Within r2SCAN meta-GGA, a Zn atom (bonded to 5 O; 3.14 Å from the defect) at interstitial H (charge -1; as H on metal; nearest metals In at 1.8 Å, Zn at 2.7 Å, In at 2.8 Å, Zn at 2.9 Å and Zn at 2.9 Å) in a-InZnO (In:Zn = 1:5) (remark: such values missed their lab check; a learned potential made the glass; usually not the lowest form at this charge; includes a lasting rearrangement of the glass) is found to have a zinc-67 quadrupolar coupling C_Q of 14.9 MHz and a quadrupolar asymmetry of 0.46.
Within HSE06 on r2SCAN geometries, a Zn atom (bonded to 3 O; 3.72 Å from the defect) at an O vacancy (charge +2; the missing O was bonded to 1 Ga and 2 Zn; nearest metals Ga at 2.3 Å, Zn at 2.4 Å, Zn at 2.9 Å, Ga at 2.9 Å and Ga at 3.1 Å) in a-GaZnO (Ga:Zn = 1:1) (remark: such values missed their lab check; a learned potential made the glass) is found to have a zinc-67 quadrupolar coupling C_Q of 48.3 MHz.
Within HSE06 on r2SCAN geometries, a Zn atom (bonded to 4 O; 2.49 Å from the defect) at an O vacancy (charge +2; the missing O was bonded to 4 Zn; nearest metals Zn at 2.0 Å, Zn at 2.1 Å, Zn at 2.3 Å, Zn at 2.5 Å and Zn at 3.5 Å) in amorphous In-Zn oxide (In:Zn = 1:2) (remark: such values missed their lab check; a learned potential made the glass; includes a lasting rearrangement of the glass; the sign means little, as η is near 1) is found to have a zinc-67 quadrupolar coupling C_Q of -22.3 MHz.
A Zn atom (bonded to 4 O; 3.45 Å from the defect) at interstitial H (charge +1; as a hydroxyl; nearest metals Zn at 2.4 Å, Zn at 2.5 Å, Zn at 2.6 Å, Zn at 2.8 Å and Zn at 2.8 Å) in a-GaZnO (Ga:Zn = 1:5) was studied in r2SCAN meta-GGA (remark: such values missed their lab check; a learned potential made the glass), where its zinc-67 quadrupolar coupling C_Q equals 35.9 MHz and its quadrupolar asymmetry equals 0.50.
Within HSE06 on r2SCAN geometries, a Zn atom (bonded to 4 O; to 5 O without the defect; 2.42 Å from the defect) at interstitial H (charge -1; as H on metal; nearest metals Zn at 1.6 Å, In at 1.9 Å, Zn at 2.4 Å, Zn at 2.5 Å and Ga at 2.9 Å) in amorphous phase of In-Ga-Zn-O with 2:1:3 cation stoichiometry (remark: such values missed their lab check; a learned potential made the glass; usually not the lowest form at this charge) is found to have a zinc-67 quadrupolar coupling C_Q of 21.0 MHz.
A Zn atom (bonded to 4 O; to 5 O without the defect; 1.85 Å from the defect) at an O vacancy (charge +2; the missing O was bonded to 1 In and 3 Zn; nearest metals Zn at 1.8 Å, Zn at 2.0 Å, In at 2.7 Å, Zn at 2.7 Å and In at 3.3 Å) in a-InZnO (In:Zn = 2:1) was studied in LAK on r2SCAN geometries (remark: such values missed their lab check; a learned potential made the glass), where its zinc-67 quadrupolar coupling C_Q equals 17.2 MHz.
A Zn atom (bonded to 3 O; to 4 O without the defect; 2.12 Å from the defect) at an O vacancy (charge +2; the missing O was bonded to 1 Ga and 2 Zn; nearest metals Zn at 2.1 Å, Zn at 2.1 Å, Ga at 2.5 Å, Zn at 2.9 Å and Zn at 3.3 Å) in amorphous Ga-Zn oxide (Ga:Zn = 1:2) was studied in r2SCAN meta-GGA (remark: such values missed their lab check; a learned potential made the glass; includes a lasting rearrangement of the glass), where its zinc-67 quadrupolar coupling C_Q equals 44.4 MHz and its quadrupolar asymmetry equals 0.46.
A Zn atom (bonded to 3 O and 1 H; to 5 O without the defect; 1.74 Å from the defect) at an O vacancy with one H 3.5 Å away (charge -1; as H on metal; the missing O was bonded to 1 In and 3 Zn; the metals nearest to the vacant site are Zn at 1.5 Å, Zn at 2.0 Å, Zn at 2.1 Å, In at 2.1 Å and In at 3.5 Å) in a-InZnO (In:Zn = 1:3) was studied in LAK on r2SCAN geometries (remark: such values missed their lab check; a learned potential made the glass; it may ionize in a larger cell; metals trap two of the electrons, and in HSE06 such forms are almost never as stable as charge +1), where its zinc-67 quadrupolar coupling C_Q equals -15.7 MHz.